Computed values

Calculations on a substitutional germanium impurity at the aluminum site in Li2PdAl (space group F-43m) (1 out of 8) with PBE (remark: doubtful) yield an energy of substitution of -0.22 eV. Calculations on a substitutional tin impurity at the phosphorus site in ordered GaP0.5As0.5 (space group P3m1) (1 out of 9) with PET-OMat-S (machine-learned potential) yield an energy of substitution of 1.62 eV. Calculations on a substitutional beryllium impurity at the aluminum site (site 2 of 3) in Ga4Al3As7 (space group Cm) (1 out of 6) with PBEsol (remark: doubtful: it includes the strain energy of another functional's geometry) yield an energy of substitution of 1.05 eV. With r2SCAN, we obtain for a substitutional oxygen impurity at the nitrogen site in delta′-niobium nitride (space group P6_3/mmc) (1 out of 18) (remark: doubtful: it includes the strain energy of another functional's geometry) an energy of substitution of -0.97 eV. With PBE, we obtain for a substitutional lead impurity at the aluminum site (site 1 of 2) in GaAl5N6 (space group P31m) (1 out of 15) an energy of substitution of 6.67 eV. Calculations on a substitutional antimony impurity at the arsenic site in ordered InP0.5As0.5 (space group Pmn2_1) (1 out of 8) with PET-OMat-S (machine-learned potential) yield an energy of substitution of 0.44 eV. With PBEsol, we obtain for a substitutional silicon impurity at the aluminum site (next to 6 Al, 2 Cu and 4 Ni) in NiCuAl2 (space group P2/m) (1 out of 16) an energy of substitution of 0.05 eV. With PET-MAD-S 1.6 (machine-learned potential), we obtain for a substitutional antimony impurity at the germanium site (next to 1 Ge and 3 Sn) in ordered Sn0.25Ge0.75 (space group P3m1) (1 out of 27) an energy of substitution of 0.33 eV.